Calculated properties

Q: What does PBEsol give for an AlBN2(010) slab (space group Cm, monoclinic) (6.7 Å film)?
A: The theoretical energy band gap is 1.93 eV.

Q: What does PW91 give for a Ga2NAs(11-20) slab (space group P3m1, trigonal) (3.6 Å film)?
A: The theoretical energy band gap is 2.06 eV.